DFT results

1. underdense amorphous InGaZnO4 of density 5.53 g/cm³, O atom (bonded to 3 In at 2.02 to 2.12 Å), quenched sample no. 8, free of defects: HSE06 on r2SCAN geometries (remark: such values missed their lab check; a learned potential made the glass) nuclear quadrupole coupling constant C_Q of ¹⁷O 5.51 MHz
2. ZrO2 in the monoclinic P21/c structure, Si content 3.12% of cation sites, uncompensated oxygen-vacancy content 1.56% of oxygen sites, stress-free, Zr31SiO63 SQS supercell, one configuration: LDA (remark: not checked against measurements) total energy relative to the ferroelectric orthorhombic phase (Pca21) -17.7 meV per formula unit
3. bare Si(100), with buckled dimers (p(2×2)), one impact of a neutral 25 eV Ar atom, incident along the normal, on a line that passes 1.31 Å from Si 0.7 Å below the top and 0.90 Å from Si 1.4 Å below the top, slab at 0 K, depths below the host's highest atom, negative above it: r2SCAN molecular dynamics (remark: one trajectory, not a mean) E_kin of the projectile at 37.3 fs 3.22 eV, E_kin of the projectile at 63.4 fs 0.86 eV, E_kin of the projectile at 135 fs 0.33 eV, E_kin of the projectile at 219 fs 0.74 eV, E_kin of the projectile at 303 fs 1.29 eV, E_kin of the projectile at 351 fs 1.34 eV
4. gaseous LaCl2Br⁻, doublet, anion of: bromodichlorolanthanum: ωB97X-D3(BJ) harmonic vibrational frequency of mode 1 of 6 (ascending order) 30 cm-1, harmonic vibrational frequency of mode 2 of 6 (ascending order) 54 cm-1, harmonic vibrational frequency of mode 3 of 6 (ascending order) 66 cm-1, harmonic vibrational frequency of mode 4 of 6 (ascending order) 201 cm-1, harmonic vibrational frequency of mode 5 of 6 (ascending order) 282 cm-1, harmonic vibrational frequency of mode 6 of 6 (ascending order) 291 cm-1
5. V- and N-doped o-Hf0.5Zr0.5O2 (Pca2₁), V on 6.25% of cation sites and N on 3.12% of anion sites, no applied stress, Hf15Zr15V2O62N2 quasirandom supercell (one configuration), homogeneous reversal via polar-spacer layer interchange: r2SCAN (remark: not checked against measurements) energy offset of the reversed-polarization state from the starting state, without dopant migration 16.9 meV per formula unit, ½ΔP on switching, c-axis component 43.8 μC/cm²
6. reaction cyclo[CH(SiCl3)CHCHCHCH]* → cyclo[CH(SiCl2)CHCHCHCH]* + Cl* on Si-terminated NbSi2(10-12): RPBE//rev-vdW-DF2 (remark: the surface itself rearranges) activation barrier relative to the adsorbed reactant 1.67 eV, transition-state energy referenced to the vapour-phase reactant 1.64 eV
7. the reaction Me-amd* + CH3CH2OH* → HMe-amd* + CH3CH2O* on Ru(0001), HMe-amd: N,N'-dimethylacetamidine, Me-amd: N,N'-dimethylacetamidinate: rev-vdW-DF2 breaking O-H bond distance at the TS 1.17 Å, forming N-H bond distance at the TS 1.33 Å, modulus of the imaginary harmonic frequency of the transition structure on a rigid slab 585 cm-1, Bader charge on the adsorbate in the transition state (net) -0.46 e, ZPE correction to Ea,fwd -0.08 eV
8. a-In–Ga–Zn–O with cation ratio In:Ga:Zn = 2:1:1, O atom (bonded to 1 In, 1 Ga and 1 Zn; 2.72 Å from the defect) at an O vacancy holding one H (charge -1; as H on metal; the missing O was bonded to 1 In and 2 Ga; nearest metals Ga at 1.9 Å, In at 2.0 Å, Ga at 2.7 Å, Zn at 3.1 Å and Zn at 3.3 Å): r2SCAN (remark: such values missed their lab check; a learned potential made the glass; it may ionize in a larger cell; metals trap two of the electrons, and in HSE06 such forms are almost never as stable as charge +1) nuclear quadrupole coupling constant C_Q of ¹⁷O 5.08 MHz, electric field gradient asymmetry parameter 0.61
9. anatase TiO2 (space group I41/amd), Cr on Ti's site, in its lowest form at each charge: HSE06 (remark: the supercell may bias an open shell's anisotropy; not checked against measurements) change in defect formation energy at -1.5% volumetric strain under hydrostatic deformation, charge state 0 -42 meV, change in defect formation energy at +1.5% volumetric strain under hydrostatic deformation, charge state 0 37 meV, E_form(ε_biax = -2%) − E_form(ε_biax = 0), (001) plane, q = 0 -3 meV, E_form(ε_biax = +2%) − E_form(ε_biax = 0), (001) plane, q = 0 -14 meV, strain-induced shift in formation energy for the lowest-energy defect orientation, uniaxial stress along [100], -1% strain, q = 0 -35 meV, strain-induced shift in formation energy for the lowest-energy defect orientation, uniaxial stress along [100], +1% strain, q = 0 -35 meV
10. reaction MoF5* + BH2* → MoF4* + BH2F* on Mo(110) precovered with 23.2 B per nm², slab cell with a surface area of 1.12 nm²: optB88-vdW//rev-vdW-DF2 (remark: this method puts whole depositions too far uphill; a ligand has nearly left the adsorbed molecule; an adsorbed state may be short-lived; a bond is so stretched that an adsorbate may be little more than its pieces) reaction energy relative to isolated adsorbed species, without coadsorbate interactions -1.16 eV
11. GaH(OH2) + H⁺ + 2e⁻ channel in the electron ionization of gas-phase GaH2(OH2): r2SCAN-D4//ωB97X-D3(BJ) (remark: not checked against measurements) thermochemical onset at 0 K 15.57 eV
12. interstitial Zn in PSG, P/Si = 0.125, charge state 0, averaged over cells: r2SCAN (remark: the glass is a bond-switching model) Bader charge of zinc (Zn) at the beginning of the diffusion hop 0.94 e, net spin moment at the start of migration 0 μB, Zn nearest-neighbor distance before migration 2.31 Å, initial-state strain energy of the glass matrix for migration 4.49 eV
13. calcium and niobium co-doped Hf0.5Zr0.5O2, monoclinic P21/c polymorph, 6.25% and 12.5% of cation sites respectively, stress-free, Hf13Zr13Nb4Ca2O64 SQS supercell, one configuration: LDA (remark: not checked against measurements) smallest pseudocubic lattice constant 5.064 Å, length of the middle pseudocubic axis 5.159 Å, longest pseudocubic lattice parameter 5.217 Å
14. gaseous PO2F, name: fluorodioxophosphorus: binary-encounter-Bethe (BEB) theory on Hartree-Fock orbitals with an ωB97M-V threshold (remark: not checked against measurements) rate coefficient for ionization by electron impact (Maxwell–Boltzmann distribution, k_BT_e = 2 eV) 2.6e-17 m³/s, rate coefficient for ionization by electron impact (Maxwell–Boltzmann distribution, k_BT_e = 3 eV) 3.5e-16 m³/s, rate coefficient for ionization by electron impact (Maxwell–Boltzmann distribution, k_BT_e = 5 eV) 3.5e-15 m³/s, rate coefficient for ionization by electron impact (Maxwell–Boltzmann distribution, k_BT_e = 10 eV) 2.6e-14 m³/s
15. amorphous Si36N22C28H54 (SiCN:H, [H] = 39 at.%), reaction Si-CH3 + HF → Si-F + CH4 of one molecule with one Si-CH3 bond, for one representative 1.86 Å Si–C bond, attacked Si coordinated by 3 N and 1 C, leaving C by 3 H and 1 Si, at 109°, 112° and 113° to the breaking bond: rev-vdW-DF2 on r2SCAN+rVV10 geometries (remark: barely checked against measurements; the glass is a bond-switching model; probably about 0.2 eV too low, to judge by coupled cluster on molecules) barrier height ΔE‡ relative to the infinitely separated molecule and glass 1.37 eV, barrier to reaction from the molecule's energetically most favourable state beside the bond 1.79 eV
16. the gas-phase dissociative electron attachment e⁻ + SbHF → SbH + F⁻: r2SCAN-D4//ωB97X-D3(BJ) (remark: not checked against measurements) thermochemical onset at 0 K 0.92 eV